Simulation summary

amorphous InGaZnO4 of low density (5.24 g/cm³), O atom (bonded to 2 Ga and 1 Zn; 3.34 Å from the defect) at an O vacancy (charge 0; the missing O was bonded to 2 Ga and 1 Zn; nearest metals Ga at 1.4 Å, Ga at 1.6 Å, Zn at 2.2 Å, Ga at 3.3 Å and In at 3.3 Å) | HSE06 on r2SCAN geometries (remark: such values missed their lab check; a learned potential made the glass) | ¹⁷O quadrupole coupling C_Q (eQV_zz/h) 4.00 MHz